* ZrO₂(1̄11) (monoclinic, hydroxylated, bridging OH at 4.5 nm⁻²), surface O atom (bonded to H and Zr, and to Hf of the adsorbate; 1.0 Å above the adsorbate-free surface's top heavy atom) beside reacted HfCp(NMe2)3 (turned into C11H24HfN3 (with H from the slab, on O)), coverage 0.75 × 10¹⁴ cm⁻²: r2SCAN on r2SCAN+rVV10 geometries (remark: other products may be lower) Bader charge of O (ground state) -1.34 e, Bader charge of O (with the core hole, counting its charge) -0.88 e
* ZnO(0001) (wurtzite, hydroxylated, 5.6 bridging OH/nm²), O atom (in C2H5O3Zn; bonded to 2 O) of the adsorbed product of the step O-ZnEt* + O3 → O-Zn(CH2CH2-OOOH)* (earlier: ZnEt2 binds at O-H and loses Et as C2H6), coverage 0.92 × 10¹⁴ cm⁻²: r2SCAN on r2SCAN+rVV10 geometries (remark: the slab has an unscreened polarization field; the product may have lower forms; less sure, as electrons probably drifted into a level that the hole pulls down) Bader charge of O (with the core hole, counting its charge) -0.07 e, adsorbate's gain of Bader electrons with the core hole (which overstates the charge transfer) 0.35
* bare Al(111) surface, O atom (bonded to H and C, and to Al of the surface) of intact adsorbed MeOH, coverage 0.91 × 10¹⁴ cm⁻²: r2SCAN on r2SCAN+rVV10 geometries Bader charge of O (ground state) -1.34 e, Bader charge of O (with the core hole, counting its charge) -1.02 e, adsorbate's gain of Bader electrons with the core hole (which overstates the charge transfer) 0.57
* quartz (SiO₂) in P3₂21, V_O–V_Si, charge -2, atom: O with 1 Si at 1.54 Å, 1.8 Å from the defect: r2SCAN Bader charge of O (ground state) -1.55 e, change in the Bader charge of O (from the perfect crystal) 0.07 e
* tetragonal rutile SnO₂, Al_Sn–F_O, charge 0, atom: O with 1 Al at 1.93 Å and 2 Sn at 2.06 to 2.07 Å, 1.9 Å from the defect: r2SCAN Bader charge of O (ground state) -1.37 e, change in the Bader charge of O (from the perfect crystal) -0.08 e
* c-In₂O₃, C_O–V_O, charge 0, atom: O with 4 In at 2.14 to 2.28 Å, 2.6 Å from the defect: r2SCAN Bader charge of O (ground state) -1.27 e, change in the Bader charge of O (from the perfect crystal) 0.02 e
* hydroxyl-terminated α-Al₂O₃(0001) at a bridging OH coverage of 15.3 nm⁻², O atom (in C8H10O2Ru; bonded to C; one of 2 alike) of the adsorbed product of the step Ru(dmbd)(CO)3 → Ru(dmbd)(CO)2* + CO (dmbd = 2,3-dimethylbutadiene), coverage 0.73 × 10¹⁴ cm⁻²: r2SCAN on r2SCAN+rVV10 geometries (remark: the product may have lower forms) Bader charge of O (ground state) -1.18 e, Bader charge of O (with the core hole, counting its charge) -0.70 e, adsorbate's gain of Bader electrons with the core hole (which overstates the charge transfer) 0.12, range of the initial-state O 1s shifts over the like atoms (highest less lowest) 0.07 eV
* beta-Ga2O3 in C2/m, As on Ga's site, charge 0, on the Ga site with 6 O at 1.94 to 2.07 Å, atom: O with 3 Ga at 1.84 to 1.97 Å and 1 As at 2.38 Å, 2.4 Å from the defect: r2SCAN Bader charge of O (ground state) -1.29 e, change in the Bader charge of O (from the perfect crystal) 0.02 e
* clean m-HfO₂(1̄11), surface O atom (bonded to 3 Hf, and to Hf of the adsorbate; 0.4 Å below the adsorbate-free surface's top heavy atom) beside intact adsorbed HfCp(NMe2)3, coverage 0.76 × 10¹⁴ cm⁻²: r2SCAN on r2SCAN+rVV10 geometries Bader charge of O (ground state) -1.37 e, Bader charge of O (with the core hole, counting its charge) -0.83 e
* (0001)-oriented hexagonal La₂O₃ with a hydroxylated surface carrying 10.0 OH sites per nm², O atom (in ClMoO2; bonded to Mo, and to La of the surface; accepting an H bond from O) of the adsorbed product of the step O-H* + MoO2Cl2 → O-MoO2Cl* + HCl, coverage 0.83 × 10¹⁴ cm⁻²: r2SCAN on r2SCAN+rVV10 geometries (remark: one of several forms of this termination; the surface is metastable, as it has a lower form; the product may have lower forms; a little less sure, as it converged slowly) Bader charge of O (with the core hole, counting its charge) -0.64 e, adsorbate's gain of Bader electrons with the core hole (which overstates the charge transfer) 0.38
* Ir(111) with one fcc-bound O atom per four top-layer Ir atoms (2×2 periodicity), surface O atom (bonded to 3 Ir, and to Zr of the adsorbate; 0.2 Å above the adsorbate-free surface's top heavy atom) beside intact adsorbed ZrCp(NMe2)3, coverage 0.98 × 10¹⁴ cm⁻²: r2SCAN on r2SCAN+rVV10 geometries Bader charge of O (ground state) -1.00 e, Bader charge of O (with the core hole, counting its charge) -0.74 e
* orthorhombic Hf0.5Zr0.5O2 between W(001) electrodes with 6.0 more O per nm², added O atom (bonded to 6 W at 1.96 to 2.52 Å; 3.0 Å into the electrode from the electrode's outer plane that the polarization points towards) at interstitial O (3.0 Å into the electrode from the electrode's outer plane that the polarization points towards) in a stack: r2SCAN (remark: one small model of the interface; the stack has a lower, rebuilt form) Bader charge of O (ground state) -1.31 e
* wurtzite BeO, F_O–Hᵢ, charge 0, atom: O with 4 Be at 1.63 to 1.67 Å, 2.7 Å from the defect: r2SCAN Bader charge of O (ground state) -1.72 e, change in the Bader charge of O (from the perfect crystal) 0.00 e
* additional O atom in a-TaC, highest transition state along the easiest infinite diffusion path in a single cell, Ta neighbor distances 1.96/1.99/2.05 Å: r2SCAN (remark: a learned potential made the glass) Bader charge of O -1.24 e, rough partial volume of O 9.4 Å³, largest displacement of a host atom (one of C) 0.44 Å
* monoclinic HfO2(001) between Ti3AlC(001) electrodes, O atom (bonded to 2 Hf at 2.00 to 2.03 Å and 1 Ti at 2.15 Å; 2.9 Å from the defect's centre; 2.1 Å into the monoclinic HfO2(001) from the electrode's outer plane) at interstitial N (0.4 Å outside the electrode's outer plane) in a stack: r2SCAN (remark: one small model of the interface; the stack's own moments are left out) Bader charge of O (ground state) -1.35 e, gain of electrons on the atom with a core hole (in the bands within about 1 eV of the Fermi level) -0.01
* beta-Si₃N₄, P_Si–Oᵢ, charge -1, atom: O with 1 P at 1.49 Å, part of the defect: r2SCAN Bader charge of O (ground state) -1.52 e